DFT results

formula & case & method & remark & isotropic HFCC for ¹³C [MHz] & axial component b of the carbon-13 hyperfine tensor (A∥ = a + 2b) [MHz] & net spin within the atom's Voronoi cell [electrons] & atomic s spin population ρ_s (PAW sphere) [electrons] & p contribution to the site's PAW-sphere spin magnetisation [electrons] \\
\hline
4H-SiC & B(C)-H(i) associate, 4H polytype, charge -1, spin 1/2, on the quasi-cubic site of C, about Cs symmetry, nucleus: C with 4 Si at 1.87 to 1.89 Å, 3.4 Å from the atom with the most spin, mean of 2 alike & HSE06 & this charge is never the stable one & 34.9 & 0.40 & 0.008 & 0.004 & 0.002 \\